Calculated properties

Task: estimate the r²SCAN result for the Tb/AlAs(001) interface.
Answer: interface energy per unit area -2.03 J m-2

Q: What does r²SCAN give for the PtSi/GaAs(110) interface?
A: The interface energy per unit area is 0.818 J m-2.

Q: What does r²SCAN give for the Rh/CdTe(110) interface?
A: The interface energy per unit area is 0.919 J m-2.

Q: What does r²SCAN give for the Zr5Si3/InAlAs2(001) interface?
A: The interface energy per unit area is 0.148 J m-2.

Q: What does r²SCAN give for the Zr/GaP(001) interface?
A: The interface energy per unit area is -1.84 J m-2.

Task: estimate the r²SCAN result for the Rh/AlGaAs2(110) interface.
Answer: interface energy per unit area -0.101 J m-2

Task: estimate the r²SCAN result for the Ca/BP(110) interface.
Answer: interface energy per unit area -1.67 J m-2

Q: What does r²SCAN give for the Ga/InAlP2(001) interface?
A: The interface energy per unit area is 0.431 J m-2.

Q: What does r²SCAN give for PtSi on Ge(110)?
A: The interface energy per unit area is 0.699 J m-2.

Task: estimate the r²SCAN result for the Mg/Ge(111) interface.
Answer: interface energy per unit area 0.147 J m-2

Q: What does r²SCAN give for the Tb/AlP(110) interface?
A: The interface energy per unit area is -1.88 J m-2.

Q: What does r²SCAN give for the Pt2Ge/GaAs(001) interface?
A: The interface energy per unit area is 0.561 J m-2.

Task: estimate the r²SCAN result for the Rh/GaSb(001) interface.
Answer: interface energy per unit area -0.388 J m-2

Task: estimate the r²SCAN result for the ZrSi/Ge(111) interface.
Answer: interface energy per unit area 0.262 J m-2

Q: What does r²SCAN give for the Cu/BP(001) interface?
A: The interface energy per unit area is 1.35 J m-2.

Q: What does r²SCAN give for VSi2 on BAs(001)?
A: The interface energy per unit area is 1.58 J m-2.

Q: What does r²SCAN give for Ti on GaP(001)?
A: The interface energy per unit area is -1.70 J m-2.

Q: What does r²SCAN give for the Sr/SiGe(110) interface?
A: The interface energy per unit area is -0.829 J m-2.

Q: What does r²SCAN give for Sr on InAlAs2(110)?
A: The interface energy per unit area is -2.47 J m-2.

Q: What does r²SCAN give for the Ca/InGaAs2(110) interface?
A: The interface energy per unit area is -3.30 J m-2.

Task: estimate the r²SCAN result for the Pt/Ga2AsSb(001) interface.
Answer: interface energy per unit area -1.03 J m-2

Task: estimate the r²SCAN result for the Ga/AlAs(001) interface.
Answer: interface energy per unit area 0.665 J m-2

Q: What does r²SCAN give for the Zr5Si3/Ga2AsP(001) interface?
A: The interface energy per unit area is 0.171 J m-2.

Q: What does r²SCAN give for the CoSi2/Ge(111) interface?
A: The interface energy per unit area is 0.677 J m-2.

Task: estimate the r²SCAN result for the Er3Si5/Si(001) interface.
Answer: interface energy per unit area 0.942 J m-2

Task: estimate the r²SCAN result for the GdSi/GaP(001) interface.
Answer: interface energy per unit area -0.373 J m-2

Q: What does r²SCAN give for Tl on Ge(111)?
A: The interface energy per unit area is 0.563 J m-2.

Task: estimate the r²SCAN result for the Gd/GaAs(001) interface.
Answer: interface energy per unit area -3.55 J m-2

Q: What does r²SCAN give for the HfSi/ZnS(001) interface?
A: The interface energy per unit area is -0.225 J m-2.

Task: estimate the r²SCAN result for the CoSi2/Si(111) interface.
Answer: interface energy per unit area 0.641 J m-2

Q: What does r²SCAN give for Ta5Si3 on Ge(111)?
A: The interface energy per unit area is 1.50 J m-2.

Task: estimate the r²SCAN result for the NbGe2/Si(111) interface.
Answer: interface energy per unit area 1.25 J m-2